Calculated properties

Within rev-vdW-DF2, a 2D slab of WMoTe4 (Pmma, No. 51) (2L) is found to have an E_vac − E_CBM of 4.0 eV.
Within DFT-PBE, the SnGe2Te3 (010) surface (Cm, No. 8) (slab thickness = 4.3 Å) is found to have an E_vac − E_CBM of 4.1 eV.
Within HSE06@PBE, the (110) facet of orthorhombic tridymite (SiO2) (C2221, No. 20) (slab thickness = 13.2 Å) is found to have an E_vac − E_CBM of 4.3 eV. Measurements on SiO2 (amorphous) find an electron affinity of 0.9 eV (300 K, approximate).
Within DFT (LDA), the AlTaO4 (001) surface (P2/c, No. 13) (slab thickness = 9.8 Å) is found to have an E_vac − E_CBM of 4.1 eV.
Within LDA+SOC, a sheet of GeSe is found to have an E_vac − E_CBM of 3.7 eV.
Within DFT-PBEsol, the (110) surface of KNaLi2Te2 (Pmma) (7.0 Å film) is found to have an E_vac − E_CBM of 2.7 eV.
The (010) surface of ZrGeO4 (Cmmm) (6.7 Å film) was studied in DFT-PBEsol, where its E_vac − E_CBM equals 5.7 eV.
Within DFT-PBE, the CaAl2PbSi (11-20) surface (P3m1, No. 156) (slab thickness = 8.7 Å) is found to have an E_vac − E_CBM of 3.5 eV.